Ru(PhEt)(chd) adsorbed on Ru(10-15), PhEt: ethylbenzene, chd: 1,3-cyclohexadiene | rev-vdW-DF2 (remark: this method missed its lab check on binding energies; a bond is so stretched that an adsorbate may be little more than its pieces; some starts fell apart, so it may be short-lived) | Gibbs adsorption energy within the harmonic approximation at 200 °C and 10 Pa: -4.16 eV | Gibbs adsorption energy within the harmonic approximation at 300 °C and 10 Pa: -3.85 eV | Gibbs adsorption energy within the harmonic approximation at 400 °C and 10 Pa: -3.55 eV
AlF adsorbed on Mo(321) | r2SCAN+rVV10//rev-vdW-DF2 (remark: the same calculation in rev-vdW-DF2 missed its lab check on binding energies) | Gibbs adsorption energy within the harmonic approximation at 200 °C and 10 Pa: -2.44 eV | Gibbs adsorption energy within the harmonic approximation at 300 °C and 10 Pa: -2.21 eV | Gibbs adsorption energy within the harmonic approximation at 400 °C and 10 Pa: -1.99 eV
AlH₂(CH₃) on the γ-TiAl(110) surface terminated by Al | optB88-vdW//rev-vdW-DF2 (remark: the same calculation in rev-vdW-DF2 missed its lab check on binding energies) | Gibbs adsorption energy within the harmonic approximation at 200 °C and 10 Pa: -0.65 eV | Gibbs adsorption energy within the harmonic approximation at 300 °C and 10 Pa: -0.39 eV | Gibbs adsorption energy within the harmonic approximation at 400 °C and 10 Pa: -0.14 eV
Al(N,N'-dimethylacetamidinate)(CH₃)₂ fragment on Al/Sc-terminated Al₃Sc(111), Me-amd: N,N'-dimethylacetamidinate | r2SCAN+rVV10//rev-vdW-DF2 (remark: the same calculation in rev-vdW-DF2 missed its lab check on binding energies) | Gibbs adsorption energy within the harmonic approximation at 200 °C and 10 Pa: 0.30 eV | Gibbs adsorption energy within the harmonic approximation at 300 °C and 10 Pa: 0.64 eV | Gibbs adsorption energy within the harmonic approximation at 400 °C and 10 Pa: 0.98 eV
atomic I surface species on the Si-terminated (101̄2) face of TaSi₂ | RPBE//rev-vdW-DF2 (remark: the same calculation in rev-vdW-DF2 missed its lab check on binding energies; the surface itself rearranges) | Gibbs adsorption energy within the harmonic approximation at 200 °C and 10 Pa: -1.01 eV | Gibbs adsorption energy within the harmonic approximation at 300 °C and 10 Pa: -0.80 eV | Gibbs adsorption energy within the harmonic approximation at 400 °C and 10 Pa: -0.59 eV
AlH₂Cl adsorbed on the Al/Ni-terminated NiAl(110) surface | r2SCAN+rVV10//rev-vdW-DF2 (remark: the same calculation in rev-vdW-DF2 missed its lab check on binding energies) | Gibbs adsorption energy within the harmonic approximation at 200 °C and 10 Pa: -1.10 eV | Gibbs adsorption energy within the harmonic approximation at 300 °C and 10 Pa: -0.84 eV | Gibbs adsorption energy within the harmonic approximation at 400 °C and 10 Pa: -0.59 eV
Al(C₂H₅)₂F adsorbed on the (100) facet of RuAl with Al as the terminating layer | rev-vdW-DF2 (remark: this method missed its lab check on binding energies) | Gibbs adsorption energy within the harmonic approximation at 200 °C and 10 Pa: -0.61 eV | Gibbs adsorption energy within the harmonic approximation at 300 °C and 10 Pa: -0.31 eV | Gibbs adsorption energy within the harmonic approximation at 400 °C and 10 Pa: -0.01 eV
SiH₃N(CH₃)₂ on Si-terminated tetragonal WSi₂(112) | r2SCAN+rVV10//rev-vdW-DF2 (remark: the same calculation in rev-vdW-DF2 missed its lab check on binding energies) | Gibbs adsorption energy within the harmonic approximation at 200 °C and 10 Pa: -0.02 eV | Gibbs adsorption energy within the harmonic approximation at 300 °C and 10 Pa: 0.26 eV | Gibbs adsorption energy within the harmonic approximation at 400 °C and 10 Pa: 0.53 eV